DFT results

monoclinic Ga2O3, Na substitutional on Ga (NaGa), 4i Wyckoff site, 6 O neighbours, mean distance 1.99 Å
functional: DD-RSH-CAM
displacement of the Na atom from the lattice site (charge +1): 0.08 Å
distance from the Na atom to its nearest neighbour, O (charge 0): 2.10 Å
displacement of the Na atom from the lattice site (charge 0): 0.10 Å